Calculated properties

## Si(GeH3)(OH)2-H (solvent: water), initial state, bond at the dash not yet attacked
ωB97M-V/SMD//B3LYP-D4 results
Si-H Wiberg bond order (bond to the leaving group): 0.89
IAO atomic charge at the Si centre: 1.28 e
partial charge on the leaving hydrogen from intrinsic atomic orbital analysis: -0.18 e
HOMO level: -9.667 eV
LUMO eigenvalue (state may have diffuse character): 0.887 eV

## the first intermediate in the aqueous cleavage of the Si-H bond of Si(GeH3)(SiH3)(OH)-H (a cluster model of SiGe) by F⁻, 3 further explicit waters, etchant at 1 mol/L, associative path; at this point: adduct
ωB97M-V/SMD//B3LYP-D4 results
Si-H Wiberg bond order (bond to the leaving group): 0.86
IAO atomic charge at the Si centre: 0.96 e
partial charge on the leaving hydrogen from intrinsic atomic orbital analysis: -0.20 e
Si-F Wiberg bond order (new bond): 0.37

## second transition state in the aqueous cleavage of the Si-H bond of Si(OSiH3)2(SiH3)-H (a cluster model of silicon's native oxide) by HF, 3 further explicit waters, etchant at 1 mol/L, associative path; at this point: Si-H breaks and H transfer
ωB97M-V/SMD//B3LYP-D4 results
Si-H Wiberg bond order (bond to the leaving group): 0.36
IAO atomic charge at the Si centre: 1.42 e
partial charge on the leaving hydrogen from intrinsic atomic orbital analysis: -0.27 e

## second transition state in the aqueous cleavage of the Si-H bond of Si-H at a corner of a ten-atom cage cut from silicon and capped with H, as on a (111) face (a cluster model of silicon) by HF2⁻, 3 further explicit waters, etchant at 1 mol/L, associative path; at this point: Si-H breaks and H transfer
ωB97M-V/SMD//B3LYP-D4 results
Si-H Wiberg bond order (bond to the leaving group): 0.34
IAO atomic charge at the Si centre: 0.54 e
partial charge on the leaving hydrogen from intrinsic atomic orbital analysis: -0.28 e

## third transition state in the aqueous cleavage of the Si-H bond of Si(OH)F2-H by HF2⁻, 3 further explicit waters, etchant at 1 mol/L, associative path; at this point: Si-H breaks and H transfer
ωB97M-V/SMD//B3LYP-D4 results
Si-H Wiberg bond order (bond to the leaving group): 0.37
IAO atomic charge at the Si centre: 1.90 e
partial charge on the leaving hydrogen from intrinsic atomic orbital analysis: -0.27 e

## intermediate in the aqueous cleavage of the Si-H bond of SiH(SiH3)2-H (a cluster model of silicon) by H2F3⁻, 3 further explicit waters, etchant at 1 mol/L, associative path; at this point: adduct
ωB97M-V/SMD//B3LYP-D4 results
Si-H Wiberg bond order (bond to the leaving group): 0.91
IAO atomic charge at the Si centre: 0.47 e
partial charge on the leaving hydrogen from intrinsic atomic orbital analysis: -0.17 e
Si-F Wiberg bond order (new bond): 0.25

## the first intermediate in the aqueous cleavage of the Si-H bond of Si(GeH3)F2-H (a cluster model of SiGe) by F⁻, 3 further explicit waters, etchant at 1 mol/L, associative path; at this point: adduct
ωB97M-V/SMD//B3LYP-D4 results
Si-H Wiberg bond order (bond to the leaving group): 0.86
IAO atomic charge at the Si centre: 1.40 e
partial charge on the leaving hydrogen from intrinsic atomic orbital analysis: -0.22 e

## intermediate in the aqueous cleavage of the Si-H bond of SiH(SiH3)2-H (a cluster model of silicon) by water (helped by NH3), 3 further explicit waters, etchant at 1 mol/L, associative path; at this point: adduct
ωB97M-V/SMD//B3LYP-D4 results
Si-H Wiberg bond order (bond to the leaving group): 0.90
IAO atomic charge at the Si centre: 0.39 e
partial charge on the leaving hydrogen from intrinsic atomic orbital analysis: -0.17 e
Si-O Wiberg bond order (new bond): 0.33

## intermediate in the aqueous cleavage of the Si-H bond of Si(SiH3)F2-H (a cluster model of silicon) by water, 3 further explicit waters, in pure water, associative path; at this point: adduct
ωB97M-V/SMD//B3LYP-D4 results
Si-H Wiberg bond order (bond to the leaving group): 0.86
IAO atomic charge at the Si centre: 1.32 e
partial charge on the leaving hydrogen from intrinsic atomic orbital analysis: -0.22 e
Si-O Wiberg bond order (new bond): 0.64

## second transition state in the aqueous cleavage of the Si-H bond of Si(SiH3)3-H (a cluster model of silicon) by H2F3⁻, 3 further explicit waters, etchant at 1 mol/L, associative path; at this point: Si-H breaks and H transfer
ωB97M-V/SMD//B3LYP-D4 results
Si-H Wiberg bond order (bond to the leaving group): 0.31
IAO atomic charge at the Si centre: 0.45 e
partial charge on the leaving hydrogen from intrinsic atomic orbital analysis: -0.30 e

## the first transition state in the aqueous cleavage of the Si-H bond of Si(GeH3)2(SiH3)-H (a cluster model of SiGe) by F⁻, 3 further explicit waters, etchant at 1 mol/L, associative path; at this point: Si-F forms
ωB97M-V/SMD//B3LYP-D4 results
Si-H Wiberg bond order (bond to the leaving group): 0.92
IAO atomic charge at the Si centre: 0.34 e
partial charge on the leaving hydrogen from intrinsic atomic orbital analysis: -0.13 e
Si-F WBO (bond being formed): 0.20

## first transition state in the aqueous cleavage of the Si-H bond of Si(SiH3)2(OH)-H (a cluster model of silicon) by water, 3 further explicit waters, in pure water, associative path; at this point: Si-O forms and 2 H transfers
ωB97M-V/SMD//B3LYP-D4 results
Si-H Wiberg bond order (bond to the leaving group): 0.74
IAO atomic charge at the Si centre: 0.80 e
partial charge on the leaving hydrogen from intrinsic atomic orbital analysis: -0.29 e
Si-O WBO (bond being formed): 0.43

## second transition state in the aqueous oxidation of the Si-H bond of Si(SiH3)(NH2)(OH)-H (a cluster model of silicon with nitrogen) by peracetic acid, 3 further explicit waters, etchant at 1 mol/L, multistep oxidation; at this point: H-O forms, Si-H breaks and O-O breaks
ωB97M-V/SMD//B3LYP-D4 results
Si-H Wiberg bond order (bond to the leaving group): 0.57
IAO atomic charge at the Si centre: 1.25 e
partial charge on the leaving hydrogen from intrinsic atomic orbital analysis: -0.16 e

## first transition state in the aqueous cleavage of the Si-H bond of Si(SiH3)3-H (a cluster model of silicon) by water (helped by NH3), 3 further explicit waters, etchant at 1 mol/L, associative path; at this point: Si-O forms and H transfer
ωB97M-V/SMD//B3LYP-D4 results
Si-H Wiberg bond order (bond to the leaving group): 0.91
IAO atomic charge at the Si centre: 0.23 e
partial charge on the leaving hydrogen from intrinsic atomic orbital analysis: -0.14 e
Si-O WBO (bond being formed): 0.23

## intermediate in the aqueous cleavage of the Si-H bond of Si(SiH3)2(OH)-H (a cluster model of silicon) by water, 3 further explicit waters, in pure water, associative path; at this point: adduct
ωB97M-V/SMD//B3LYP-D4 results
Si-H Wiberg bond order (bond to the leaving group): 0.75
IAO atomic charge at the Si centre: 0.79 e
partial charge on the leaving hydrogen from intrinsic atomic orbital analysis: -0.28 e